Calculated properties

| Crystal | Symmetry | Theory | Mean electron effective mass [m_e] | experiment |
|---|---|---|---|---|
| monoclinic MoO2ICl | Cc | r²SCAN+rVV10 | 0.68 | - |
| monoclinic Ba2Rh3O8 | C2/m | DFT-r2SCAN | 7.60 | - |
| triclinic SrCuH2F8 | P-1 | DFT-r2SCAN | 27.00 | - |
| monoclinic bismuth selenide (Bi2Se3) | P2_1/m | r²SCAN+rVV10 | 0.22 | Bi2Se3 (trigonal, R-3m): electron mass = 0.15 m_e (density-of-states) |
| tetragonal K2NaZnH5 | I4/mcm | DFT-r2SCAN | 0.54 | - |
| tetragonal Na2HgSe2 | I4/mmm | r²SCAN+rVV10 | 0.31 | - |
| triclinic Sr2Co2O5 | P1 | r²SCAN+U | 1.50 | - |
| InGaCrF6 | C2 | r²SCAN+U | 2.70 | - |
| CsSnSb | P63mc | r²SCAN+rVV10 | 0.15 | - |
| C3H6Cl4N3O2P3 | Cmc21 | r²SCAN+rVV10 | 2.10 | - |
| triclinic C24H30Cd2N2O10 | P-1 | r²SCAN+rVV10 | 4.40 | - |
| monoclinic Ce2BeS4 | P2_1/m | DFT-r2SCAN | 0.68 | - |
| triclinic KZn(HSO4)(SO4)·2H2O | P1 | DFT-r2SCAN | 0.54 | - |
| C7H6K3N3O4PbS3 | P21/m | r²SCAN+rVV10 | 1.50 | - |
| tetragonal AgCuIn2Te4 | I-42m | r²SCAN+rVV10 | 0.06 | - |
| orthorhombic (H3O)2H2P2O6 | Pccn | r²SCAN+rVV10 | 1.20 | - |
| Cs4PoO5 | I4 | DFT-r2SCAN | 0.95 | - |
| monoclinic C13H19N3O2 | P2_1 | r²SCAN+rVV10 | 22.00 | - |
| trigonal Cs3BaMg2F9 | P-3m1 | DFT-r2SCAN | 0.49 | - |
| tetragonal K4NaCuO2Se | P4/mmm | r²SCAN+rVV10 | 0.63 | - |
| triclinic C15H9BrN2O3S | P-1 | r²SCAN+rVV10 | 5.20 | - |
| Y2S3 | Pnma | DFT-r2SCAN | 0.48 | - |
| tetragonal GdCu2O4 | I4_1/a | DFT-r2SCAN | 1.10 | - |
| rhombohedral KCeO2 | R-3m | r²SCAN+U | 0.87 | - |
| trigonal Ag2FeInO4 | P-3m1 | r²SCAN+U | 0.42 | - |
| tetragonal AgBiCr2O8 | I-4 | DFT-r2SCAN | 2.10 | - |
| rhombohedral Fe3CrSn2(PO4)6 | R3 | r²SCAN+U | 46.00 | - |
| rhombohedral Rb3Tl3MnCl8 | R-3m | r²SCAN+U+rVV10 | 1.40 | - |
| monoclinic Sb2AsP | Cm | r²SCAN+rVV10 | 0.41 | - |
| NaCaIrH6 | F-43m | DFT-r2SCAN | 0.53 | - |
| monoclinic BaGeV2O8 | C2/m | DFT-r2SCAN | 3.60 | - |
| orthorhombic NaAuS | Ccce | DFT-r2SCAN | 0.64 | - |